First-principles data

a shorted capacitor of tetragonal (P4mm) BaTiO3 (001) between TiN(001) electrodes, 16 cation planes thick, ending in TiO2 below and BaO above, rock-salt TiN strained to fit the film, abrupt single-domain model, polarized toward the top interface, planes counted from the interface that the polarization points away from; r2SCAN+rVV10 (remark: not checked against measurements; the electrode is strained by up to 6.1%); mean cation Bader charge in cation plane 7: 2.29 e; mean cation Bader charge in cation plane 8: 1.56 e; mean cation Bader charge in cation plane 9: 2.29 e; mean cation Bader charge in cation plane 10: 1.56 e; mean cation Bader charge in cation plane 11: 2.29 e; mean cation Bader charge in cation plane 12: 1.56 e